Simulation summary

Calculations on TlGaTi2S6 (Pmm2) with PBE0 yield a theoretical electronic band gap of 2.28 eV.